Calculated properties

Q: What does r²SCAN molecular dynamics give for the recoil ejection of Mo from the surface of N/Mo(100) at a coverage of 5.1 atoms/nm² (0 K, 0.79 nm² cell, one trajectory: Mo kicked outward along the normal with 7.589 eV, 9 Mo-Mo and 2 Mo-N bonds to the surface, 0.44 Å below the topmost atom)?
A: The peak magnitude of the restoring force acting on the Mo recoil is 4.02 eV/Å, the height gained by the molybdenum atom at the force maximum is 0.47 Å, the ejection angle from the surface normal as the Mo clears the surface is 51 degrees, the in-plane E_k of the Mo recoil as it escapes the surface is 0.18 eV, the slab kinetic energy at the moment of Mo escape is 0.29 eV and the largest slab-atom displacement at the moment the ejected Mo comes clear is 0.33 Å.